Calculated properties

MgZn5O6 [Cm], ε_[001] = +3.6%, uniaxial
functional: GGA-PBE
longest distance from O to its first shell of neighbours: 2.026 Å
mean transverse strain: -1.279 %

ZrTiO4 [Cm], ε_[010] = -1.6%, uniaxial
functional: GGA-PBEsol
longest distance from O to its first shell of neighbours: 2.290 Å
mean transverse strain: 0.445 %

Sn3SiO8 [Immm], +1.5% biaxial strain in the (001) plane
functional: GGA-PBEsol
longest distance from O to its first shell of neighbours: 2.072 Å
strain normal to the (001) plane: -0.710 %

Hf2TaGeO8 [Pmm2], pressure: 1.5 GPa
functional: GGA-PBEsol
longest distance from O to its first shell of neighbours: 2.637 Å
change in volume: -0.859 %

Pb4HfZrSn2O12 [Amm2], -0.5% biaxial strain in the (100) plane
functional: GGA-PBEsol
longest distance from O to its first shell of neighbours: 2.188 Å
strain normal to the (100) plane: 0.315 %

Y3TaO7 [Cmcm], pressure: 16 GPa
functional: GGA-PBEsol
longest distance from O to its first shell of neighbours: 2.277 Å
change in volume: -7.558 %

MoTeO6 [Pmn21], ε_biax = -1% in the (010) plane
functional: rev-vdW-DF2
longest distance from O to its first shell of neighbours: 1.991 Å
strain normal to the (010) plane: 1.244 %

SiGeO4 [Cmmm], ε_biax = -0.75% in the (001) plane
functional: GGA-PBEsol
longest distance from O to its first shell of neighbours: 1.907 Å
strain normal to the (001) plane: 0.445 %

monoclinic RbTaO3, ε_[010] = +1.2%, uniaxial
functional: GGA-PBEsol
longest distance from O to its first shell of neighbours: 2.073 Å
mean transverse strain: -0.373 %

MgZn3O4 [Cc], -3% biaxial strain in the (001) plane
functional: r²SCAN
longest distance from O to its first shell of neighbours: 1.984 Å
strain normal to the (001) plane: 3.379 %

GeSi2O6 [C2], ε_[100] = -2%, uniaxial
functional: GGA-PBE
longest distance from O to its first shell of neighbours: 1.769 Å
mean transverse strain: 0.363 %

sinoite (Si2N2O), ε_biax = -3% in the (001) plane
functional: GGA-PBEsol
longest distance from O to its first shell of neighbours: 1.624 Å
strain normal to the (001) plane: 0.470 %

InAl3O6 [Cm], ε_biax = +0.8% in the (010) plane
functional: r²SCAN
longest distance from O to its first shell of neighbours: 2.185 Å
strain normal to the (010) plane: -0.435 %

WTiO4 [Cmmm], ε_biax = -0.5% in the (100) plane
functional: GGA-PBEsol
longest distance from O to its first shell of neighbours: 2.007 Å
strain normal to the (100) plane: 0.188 %

YLuTa2O8 [P2], pressure: 4.5 GPa
functional: GGA-PBEsol
longest distance from O to its first shell of neighbours: 1.971 Å
change in volume: -2.774 %

orthorhombic La2Ti2O7 [Cmc21], ε_[010] = -1.2%, uniaxial
functional: GGA-PBEsol
longest distance from O to its first shell of neighbours: 1.981 Å
mean transverse strain: 0.226 %

SiO2 [P212121], ε_biax = +0.75% in the (100) plane
functional: GGA-PBE
longest distance from O to its first shell of neighbours: 1.626 Å
strain normal to the (100) plane: 0.154 %

KCoO2 [Cmme], +2% biaxial strain in the (001) plane
functional: LDA
longest distance from O to its first shell of neighbours: 1.996 Å
strain normal to the (001) plane: -1.584 %

TaNbO5 [P2/m], ε_biax = +0.75% in the (001) plane
functional: GGA-PBE
longest distance from O to its first shell of neighbours: 1.940 Å
strain normal to the (001) plane: -0.423 %

AlTaO4 [Cmmm], pressure: 9 GPa
functional: GGA-PBEsol
longest distance from O to its first shell of neighbours: 1.972 Å
change in volume: -3.609 %

MgCr2O4 [Cmc21]
functional: GGA-PBE
longest distance from O to its first shell of neighbours: 2.267 Å

Pb3SnO4 [Pm], ε_biax = -2% in the (001) plane
functional: rev-vdW-DF2
longest distance from O to its first shell of neighbours: 2.446 Å
strain normal to the (001) plane: 1.065 %

Ta2O5 [Cmmm]
functional: GGA-PBE
longest distance from O to its first shell of neighbours: 2.226 Å

Pb3HfTi2O9 [Cmmm], pressure: 6 GPa
functional: r²SCAN
longest distance from O to its first shell of neighbours: 2.060 Å
change in volume: -3.140 %